Calculations on SrSi2 (space group Pnma) with r²SCAN yield an effective mass of electrons of 0.40 m₀.
Calculations on MgZn2Se3 (space group Pmn21) with GGA-PBEsol yield an effective mass of electrons of 0.12 m₀.
Calculations on BaSrTeBr2 (space group P2/m) with rVV10 (remark: doubtful) yield an effective mass of electrons of 0.55 m₀.
Calculations on Ag4Ge2Te5S (space group Cm) with HSE06 yield an effective mass of electrons of 0.12 m₀.
With r²SCAN, we obtain for Ca2SrWO6 (space group C2/m) an effective mass of electrons of 1.14 m₀.
With r²SCAN, we obtain for Zn3CdAl4As4O4 (space group P1) an effective mass of electrons of 0.16 m₀.
With r²SCAN, we obtain for CdSiTeO6 (space group P312) an effective mass of electrons of 0.33 m₀.
With r2SCAN+D3(BJ)+SOC, we obtain for HfZrSn2S8 (space group Cm) (remark: doubtful) an effective mass of electrons of 0.62 m₀.